| Formula | Symmetry | Method | States at the Fermi level [per eV per atom] |
|---|---|---|---|
| intermetallic MgTiRhIr | F-43m, No. 216 | DFT-r2SCAN | 0.071 |
| manganese iron nitride Mn3FeN3 | P63/mmc, No. 194 | DFT-r2SCAN | 0.33 |
| 4H(a)-tantalum diselenide | - | r2SCAN+rVV10 | 0.45 |
| intermetallic Y2IrAu | Fm-3m, No. 225 | DFT-r2SCAN | 0.51 |